DFT results

a free-standing (100) film of 6 cation layers cut from polar orthorhombic (Pca21) HfO2, polar axis c, 1×2 cell, bare, doped with 2 N for O and 1 O vacancy per 51 Å² cell, dopants in the second cation layer | r²SCAN on r²SCAN+rVV10 geometries (remark: the same calculation in r2SCAN+rVV10 missed its lab check; the doped film is only metastable with the dopants in the middle) | segregation energy relative to dopants at the film center (negative when segregation is favored) -0.262 eV per N